Computed values

According to DFT-r2SCAN, an In atom (bonded to 5 O at 2.01 to 2.20 Å) in amorphous InGaZnO4 of low density (5.53 g/cm³) (defect-free, quenched sample 4) (remark: such values missed their lab check, which had only other elements; a learned potential made the glass) has a ¹¹⁵In nuclear quadrupole coupling constant (C_Q) of -139 MHz and an EFG tensor asymmetry of 0.47.

According to HSE06 on r²SCAN geometries, an In atom (bonded to 6 O; 3.55 Å from the defect) at interstitial H (charge -1; as H on metal; nearest metals In at 1.7 Å, In at 2.1 Å, In at 3.1 Å, In at 3.5 Å and Ga at 4.0 Å) in amorphous In-Ga-Zn-O (In:Ga:Zn = 3:1:1) (remark: such values missed their lab check, which had only other elements; a learned potential made the glass; usually not the lowest form at this charge; includes a lasting rearrangement of the glass; the sign means little, as η is near 1) has a ¹¹⁵In nuclear quadrupole coupling constant (C_Q) of -183 MHz.

According to LAK on r²SCAN geometries, an In atom (bonded to 5 O; 3.77 Å from the defect) at interstitial H (charge -1; as a hydroxyl; nearest metals In at 2.5 Å, In at 2.6 Å, Zn at 2.6 Å, Zn at 2.7 Å and In at 2.9 Å) in amorphous In-Ga-Zn-O (In:Ga:Zn = 5:1:6) (remark: such values missed their lab check, which had only other elements; a learned potential made the glass; it may ionize in a larger cell; metals trap two of the electrons, and in HSE06 such forms are almost never as stable as charge +1; includes a lasting rearrangement of the glass) has a ¹¹⁵In nuclear quadrupole coupling constant (C_Q) of 263 MHz.

At the LAK on r²SCAN geometries level, an In atom (bonded to 6 O at 2.11 to 2.32 Å) in amorphous In-Ga-Zn-O (In:Ga:Zn = 5:1:3) (undefected host, quenched structure no. 2) (remark: such values missed their lab check, which had only other elements; a learned potential made the glass) shows a ¹¹⁵In nuclear quadrupole coupling constant (C_Q) of 190 MHz.

According to LAK on r²SCAN geometries, an In atom (bonded to 5 O; 2.60 Å from the defect) at interstitial H (charge +1; as a hydroxyl; nearest metals In at 2.6 Å, In at 2.6 Å, In at 2.7 Å, In at 3.2 Å and In at 3.5 Å) in amorphous In-Ga-Zn-O (In:Ga:Zn = 4:1:1) (remark: such values missed their lab check, which had only other elements; a learned potential made the glass; the structure isn't a minimum in HSE06) has a ¹¹⁵In nuclear quadrupole coupling constant (C_Q) of -251 MHz.

According to HSE06 on r²SCAN geometries, an In atom (bonded to 5 O; 2.78 Å from the defect) at interstitial H (charge +1; as a hydroxyl; nearest metals Ga at 2.5 Å, In at 2.5 Å, In at 2.6 Å, Ga at 2.7 Å and In at 2.8 Å) in amorphous In-Ga-Zn oxide (In:Ga:Zn = 4:2:3) (remark: such values missed their lab check, which had only other elements; a learned potential made the glass) has a ¹¹⁵In nuclear quadrupole coupling constant (C_Q) of 199 MHz.

At the r²SCAN with semicore states level, an In atom (bonded to 6 O at 2.11 to 2.47 Å) in amorphous In-Ga-Zn-O (In:Ga:Zn = 3:1:2) (undefected host, quenched structure no. 4) (remark: such values missed their lab check, which had only other elements; a learned potential made the glass) shows a ¹¹⁵In nuclear quadrupole coupling constant (C_Q) of 198 MHz.

According to HSE06 on r²SCAN geometries, an In atom (bonded to 5 O; 3.84 Å from the defect) at an O vacancy holding one H (charge +1; as H on metal; the missing O was bonded to 3 In and 1 Zn; nearest metals Zn at 2.1 Å, In at 2.1 Å, In at 2.6 Å, In at 3.1 Å and In at 3.2 Å) in In-Zn-O in the amorphous phase (In:Zn at. ratio 1:2) (remark: such values missed their lab check, which had only other elements; a learned potential made the glass; the sign means little, as η is near 1) has a ¹¹⁵In nuclear quadrupole coupling constant (C_Q) of -185 MHz.

According to DFT-r2SCAN, an In atom (bonded to 5 O and 1 H; to 6 O without the defect; 2.01 Å from the defect) at an O vacancy holding one H (charge -1; as H on metal; the missing O was bonded to 3 In; nearest metals In at 2.1 Å, In at 2.2 Å, In at 2.4 Å, Ga at 2.9 Å and In at 3.5 Å) in amorphous In-Ga-Zn-O (In:Ga:Zn = 10:1:1) (remark: such values missed their lab check, which had only other elements; a learned potential made the glass; it may ionize in a larger cell; metals trap two of the electrons, and in HSE06 such forms are almost never as stable as charge +1; includes a lasting rearrangement of the glass) has a ¹¹⁵In nuclear quadrupole coupling constant (C_Q) of 64 MHz and an EFG tensor asymmetry of 0.89.

At the LAK on r²SCAN geometries level, an In atom (bonded to 5 O; to 4 O without the defect; 3.88 Å from the defect) at interstitial H (charge -1; as H on metal; nearest metals In at 1.8 Å, Zn at 1.9 Å, Zn at 1.9 Å, Zn at 2.3 Å and Ga at 3.2 Å) in amorphous In-Ga-Zn-O (In:Ga:Zn = 2:1:1) (remark: such values missed their lab check, which had only other elements; a learned potential made the glass; usually not the lowest form at this charge) shows a ¹¹⁵In nuclear quadrupole coupling constant (C_Q) of 256 MHz.

At the DFT-r2SCAN level, an In atom (bonded to 6 O; 2.61 Å from the defect) at an O vacancy (charge 0; the missing O was bonded to 2 In and 2 Zn; nearest metals Zn at 1.6 Å, Zn at 1.7 Å, In at 1.9 Å, In at 2.6 Å and Ga at 3.4 Å) in amorphous In-Ga-Zn-O (In:Ga:Zn = 2:1:2) (remark: such values missed their lab check, which had only other elements; a learned potential made the glass) shows a ¹¹⁵In nuclear quadrupole coupling constant (C_Q) of -234 MHz and an EFG tensor asymmetry of 0.88.